Calculated properties

When a surface Ir atom (bonded to 9 Ir, and to O of the adsorbate; 1.2 Å below the adsorbate-free surface's top heavy atom) beside intact adsorbed EtOH on O-covered Ir(111) (0.25 ML, fcc sites, 2×2) (θ = 0.98 nm⁻²) is calculated with r2SCAN+rVV10, the shortest Ir-Ir bond distance is 2.71 angstrom, the longest Ir–Ir bond length is 2.73 angstrom and the Ir–O(ads) bond length is 2.21 angstrom.